Crystal, Space group, Case, Theory, Remark, Result
CuPt2As, Fm-3m, -, hybrid DFT (HSE06), -, incompressibility 181 GPa
YSi2TaO8, I-4m2, -, r2SCAN+D3(BJ), without LO-TO splitting, top zone-centre optical mode 1078 cm^-1
Al2InSc2N5, R-3m, -, DFT (r2SCAN), -, calculated smallest direct gap 2.107 eV
InTlNa2Cl4, P2/m, -, DFT (PBEsol), -, calculated energy band gap 2.51 eV
ZnPtSc, Cmcm, -, DFT (r2SCAN), -, DOS within ~0.2 eV of EF 0.459 states/eV per atom; polarization-averaged intraband plasma energy 4.955 eV; directionally averaged resistivity–mean free path product 13.37 10⁻¹⁶ Ω m²
IrRuSrO6, P312, -, PBEsol+DMFT, -, maximum long-time d-shell magnetic moment in the paramagnetic phase 0.716 μB; largest instantaneous d-shell magnetic moment 1.740 μB; m*/m_band 1.583
Pd2Nb, I4/mmm, -, PET-OMat-S (machine-learned potential), -, wavenumber of the lowest-lying optical phonon at the Brillouin zone centre (negative if imaginary) 147.5 cm^-1
AlPt2Zn2Ga2, R-3m, -, DFT (PBEsol), -, cell volume per atom 15.3 Å³/atom
RuRh3, Pmmm, -, hybrid DFT (HSE06), -, DOS within ~0.2 eV of EF 0.873 states/eV per atom; ⟨vF⟩ 5.505 10⁵ m/s
KAlSbH, R3m, -2% biaxial strain in the (0001) plane, WC, -, cell volume per atom 24.9 Å³/atom
AlGaIn2P2As2, Cm, -, hybrid DFT (HSE06), -, Γ-point frequency of the computational cell's topmost phonon branch 422.2 cm^-1; enthalpy of mixing ΔH_mix from the Cm end members In3AlP2As2 and Ga3AlP2As2 21.50 meV atom⁻¹
Heusler InPd2Ti, -, -, rVV10, -, wavenumber of the lowest-lying optical phonon at the Brillouin zone centre (negative if imaginary) 93.74 cm^-1
CuFeB2, Imm2, -, DFT (r2SCAN), -, isotropic aggregate VS 3.202 km s⁻¹; elastic Debye temperature θD 514.9 K
HfFe4Si3, P4/mmm, biaxially strained by -3% in the (001) plane, hybrid DFT (HSE06), -, cell volume per atom 10.8 Å³/atom
Al2PdAg, Fm-3m, -, revTPSS, -, DOS within ~0.2 eV of EF 0.204 states/eV per atom
Li3Y6Al2In, Immm, -, DFT (r2SCAN), -, cell volume per atom 24.9 Å³/atom
RuIr, Pmmn, -, hybrid DFT (HSE06), -, cell volume per atom 13.6 Å³/atom
MgZnS2, P3m1, "+2.4% biaxial strain in the (0001) plane, other dimensions held", DD-RSH-CAM, -, calculated smallest direct gap 4.128 eV
GeAl2O4, Ama2, -, MACE-MPA-0 (machine-learned potential), -, cell volume per atom 14.5 Å³/atom
B4N3As, P3m1, biaxially strained by +2.4% in the (0001) plane, DFT (r2SCAN), -, intrinsic resistivity at 300 K 68.7 μΩ cm
CuRh3, P4/mmm, -, DFT (r2SCAN), -, formation energy 0.04 eV per atom
AgPt2Mo, P4/mmm, -, RPA@PBEsol, doubtful: it includes the strain energy of another functional's geometry, formation energy -0.23 eV per atom
Sn2STe3, P-3m1, -, optPBE-vdW, -, cell volume per atom 31.7 Å³/atom
CdNa2Br4, Cmmm, -, PBEsol+D3(BJ), -, formation energy -1.49 eV per atom
GaCsSe2, C2/c, -, DD-r2SCANH, -, calculated smallest direct gap 4.529 eV
Mg3SSe2, Immm, -1% biaxial strain in the (001) plane, DFT (PBEsol), -, cell volume per atom 19.0 Å³/atom
rock-salt tantalum monoxide, -, -, TM, -, calculated energy band gap 0.00 eV
HfCo2Si2, I4/mmm, -, DFT (r2SCAN), -, formation energy -0.70 eV per atom
PtAl3Mo2W2, Cmm2, in the unit cell of W2Mo2Ir3Pt, OFR2, -, DOS within ~0.2 eV of EF 0.567 states/eV per atom
ZnIrBa2O6, Fm-3m, pressurized to 12 GPa, DFT (r2SCAN), not the ground state; without LO-TO splitting, top zone-centre optical mode 798 cm^-1
In2ZnAg3, P4/mmm, in the unit cell of Mg3ZnIn2, DFT (PBEsol), -, out-of-plane (c-axis) ρλ product 10.66 10⁻¹⁶ Ω m²
ZnSbAs2, Cm, -, SG4, doubtful, ⟨vF⟩ 7.440 10⁵ m/s